crystal	space group	method	Voigt–Reuss–Hill shear modulus [GPa]	Hill-averaged Young's modulus [GPa]	Poisson's ratio νH in the Hill approximation	HV (empirical estimate) [GPa]	longitudinal wave speed cL in a polycrystal [km s⁻¹]	S-wave velocity of the polycrystalline material [km s⁻¹]
GeSn	No. 4	LDA	35.70	86.97	0.218	5.390	3.886	2.333